DFT results

We ran PBEsol+DMFT on a (112̄0) slab of InZnVF₆ [P312] (slab thickness = 5.3 Å) and found that its largest local d moment surviving at long times in the paramagnet is 1.969 Bohr magnetons and its maximum instantaneous local moment of a d shell is 2.096 Bohr magnetons.

We ran PBEsol+DMFT on a (101̄0) slab of TaCrN [P31m] (slab thickness = 17.5 Å) (remark: doubtful: the result may owe much to the strain of another method's geometry) and found that its largest local d moment surviving at long times in the paramagnet is 1.132 Bohr magnetons, its maximum instantaneous local moment of a d shell is 2.288 Bohr magnetons and its effective mass enhancement is 1.613.

When TaW3MoN5 [P3m1] is calculated with PBEsol+DMFT, the largest local d moment surviving at long times in the paramagnet is 0.133 Bohr magnetons and the maximum instantaneous local moment of a d shell is 1.734 Bohr magnetons.

We ran PBEsol+DMFT on K substituting for Li in ilmenite-type LiNbO3 [R-3] (1 in 8) and found that its largest local d moment surviving at long times in the paramagnet is 0.057 Bohr magnetons and its maximum instantaneous local moment of a d shell is 1.368 Bohr magnetons.

We ran PBEsol+DMFT on a (100) slab of ScZrTi₂P₂ [I4mm] (slab thickness = 3.7 Å) and found that its largest local d moment surviving at long times in the paramagnet is 0.580 Bohr magnetons, its maximum instantaneous local moment of a d shell is 1.740 Bohr magnetons and its effective mass enhancement is 1.193.

When Fe substituting for V in VRh3 [Pm-3m] (25% Fe) is calculated with PBEsol+DMFT, the largest local d moment surviving at long times in the paramagnet is 2.783 Bohr magnetons and the maximum instantaneous local moment of a d shell is 2.959 Bohr magnetons.

When nitrogen on the sulfur site (site 1 of 3) in VPt₃S₃Se₅ [Cm] (11.1% N substitution) is calculated with PBEsol+DMFT, the largest local d moment surviving at long times in the paramagnet is 1.012 Bohr magnetons and the maximum instantaneous local moment of a d shell is 2.008 Bohr magnetons.

We ran PBEsol+DMFT on zinc on the indium site in InCuFe₂Se₄ [I4̄2m] (1 out of 4) and found that its largest local d moment surviving at long times in the paramagnet is 3.849 Bohr magnetons and its maximum instantaneous local moment of a d shell is 3.886 Bohr magnetons.

We ran PBEsol+DMFT on Fe₂Pd₃Ni [C2/m] and found that its largest local d moment surviving at long times in the paramagnet is 2.816 Bohr magnetons and its maximum instantaneous local moment of a d shell is 2.954 Bohr magnetons.

When neutral oxygen at an interstitial site in VW₂CN₂ [P3m1] (cell size N_atoms = 24) is calculated with PBEsol+DMFT, the largest local d moment surviving at long times in the paramagnet is 0.169 Bohr magnetons and the maximum instantaneous local moment of a d shell is 1.732 Bohr magnetons.

We ran PBEsol+DMFT on a neutral silicon antisite on the cobalt site in ScRhCoSi₂ [I4̄m2] (cell size N_atoms = 25) and found that its largest local d moment surviving at long times in the paramagnet is 0.169 Bohr magnetons and its maximum instantaneous local moment of a d shell is 1.375 Bohr magnetons.

We ran PBEsol+DMFT on neutral hydrogen at an interstitial site in V₂ReMoS₈ [Pmm2] (cell size N_atoms = 24) and found that its largest local d moment surviving at long times in the paramagnet is 0.203 Bohr magnetons and its maximum instantaneous local moment of a d shell is 1.790 Bohr magnetons.

We ran PBEsol+DMFT on a (001) slab of RhNi₄Cu₄ [I4/mmm] (slab thickness = 5.3 Å) and found that its largest local d moment surviving at long times in the paramagnet is 0.663 Bohr magnetons, its maximum instantaneous local moment of a d shell is 1.182 Bohr magnetons and its effective mass enhancement is 2.809.

We ran PBEsol+DMFT on a (101̄0) slab of Sc₃NiAl₅ [P6̄2m] (slab thickness = 5.8 Å) and found that its largest local d moment surviving at long times in the paramagnet is 0.056 Bohr magnetons, its maximum instantaneous local moment of a d shell is 0.996 Bohr magnetons and its effective mass enhancement is 1.016.

When Ti₂TaMoS₈ [Imm2] is calculated with PBEsol+DMFT, the largest local d moment surviving at long times in the paramagnet is 0.121 Bohr magnetons, the maximum instantaneous local moment of a d shell is 1.752 Bohr magnetons and the effective mass enhancement is 1.068.

We ran PBEsol+DMFT on TiO [P-62m] and found that its largest local d moment surviving at long times in the paramagnet is 0.061 Bohr magnetons and its maximum instantaneous local moment of a d shell is 1.476 Bohr magnetons.

When a neutral ruthenium antisite on the copper site in RuCo₂Cu [P4/mmm] (cell size N_atoms = 32) is calculated with PBEsol+DMFT, the largest local d moment surviving at long times in the paramagnet is 0.745 Bohr magnetons and the maximum instantaneous local moment of a d shell is 1.625 Bohr magnetons.

When a (101̄0) slab of Ta₂VFe₃ [P6₃/mmc] (slab thickness = 4.2 Å) is calculated with PBEsol+DMFT, the largest local d moment surviving at long times in the paramagnet is 0.874 Bohr magnetons, the maximum instantaneous local moment of a d shell is 2.023 Bohr magnetons and the effective mass enhancement is 1.672.

When SrRh₅P₂ [Immm] is calculated with PBEsol+DMFT, the largest local d moment surviving at long times in the paramagnet is 0.049 Bohr magnetons, the maximum instantaneous local moment of a d shell is 1.199 Bohr magnetons and the effective mass enhancement is 1.138.

When boron on the carbon site in ScMnFe₂C [P4/mmm] (1 out of 8) is calculated with PBEsol+DMFT, the largest local d moment surviving at long times in the paramagnet is 1.419 Bohr magnetons and the maximum instantaneous local moment of a d shell is 2.280 Bohr magnetons.

We ran PBEsol+DMFT on molybdenum on the chromium site in La₂CrAl₃ [P6₃/mmc] (1 out of 6) and found that its largest local d moment surviving at long times in the paramagnet is 4.059 Bohr magnetons and its maximum instantaneous local moment of a d shell is 4.194 Bohr magnetons.

When CrIn₂Se₄ [Imma] is calculated with PBEsol+DMFT, the largest local d moment surviving at long times in the paramagnet is 3.697 Bohr magnetons and the maximum instantaneous local moment of a d shell is 3.863 Bohr magnetons.

When oxygen on the nitrogen site (site 1 of 3) in SrMg₂CrN₄ [Pmn2₁] (1 out of 16) is calculated with PBEsol+DMFT, the largest local d moment surviving at long times in the paramagnet is 0.948 Bohr magnetons and the maximum instantaneous local moment of a d shell is 1.861 Bohr magnetons.

When oxygen on the nitrogen site (site 4 of 7) in Hf₄Zr₂TiN₇ [R3m] (14.3% O substitution) is calculated with PBEsol+DMFT, the largest local d moment surviving at long times in the paramagnet is 0.128 Bohr magnetons and the maximum instantaneous local moment of a d shell is 1.440 Bohr magnetons.